Calculations on Sc₄Ir₃In in P4/mmm with r2SCAN yield a CIE L* of 69, a redness (a*) of 11, a CIELAB b* of 7 and a CIE 1976 a,b chroma of 13. With r2SCAN, we obtain for PdCuSi in P4/nmm a CIE L* of 78, a redness (a*) of 7, a CIELAB b* of 4 and a CIE 1976 a,b chroma of 8. With r2SCAN, we obtain for BaAg3Sn in I4mm a CIE L* of 81, a redness (a*) of 1, a CIELAB b* of -1 and a CIE 1976 a,b chroma of 1. Calculations on Ag₂Au₅Zn₂In in P4/mbm with r2SCAN yield a CIE L* of 92, a redness (a*) of -2, a CIELAB b* of 4 and a CIE 1976 a,b chroma of 5. Calculations on Mg₂Pd₈Si in Immm with r2SCAN yield a CIE L* of 82, a redness (a*) of -1, a CIELAB b* of 5 and a CIE 1976 a,b chroma of 6. Calculations on Hf₅Zr₂Co₂Pd in P4/mbm with r2SCAN yield a CIE L* of 78, a redness (a*) of -1, a CIELAB b* of 1 and a CIE 1976 a,b chroma of 1. Calculations on SrCa₃Mg₃ in Cmmm with r2SCAN yield a CIE L* of 82, a redness (a*) of 4, a CIELAB b* of 8 and a CIE 1976 a,b chroma of 9. Calculations on Y2Cu3Si in Fmmm with r2SCAN yield a CIE L* of 84, a redness (a*) of -4, a CIELAB b* of 24 and a CIE 1976 a,b chroma of 24. Calculations on Y₃Pd₂Au in P4/mmm with r2SCAN yield a CIE L* of 73, a redness (a*) of 9, a CIELAB b* of 20 and a CIE 1976 a,b chroma of 22. Calculations on PtCuZnGa in F-43m with r2SCAN yield a CIE L* of 78, a redness (a*) of 33, a CIELAB b* of 15 and a CIE 1976 a,b chroma of 36. With r2SCAN, we obtain for Sr₂Ag₃Sn in Cm a CIE L* of 82, a redness (a*) of -5, a CIELAB b* of 3 and a CIE 1976 a,b chroma of 6. Calculations on Zr₃AuAl₃ in Cmcm with r2SCAN yield a CIE L* of 74, a redness (a*) of 0.00, a CIELAB b* of 3 and a CIE 1976 a,b chroma of 3.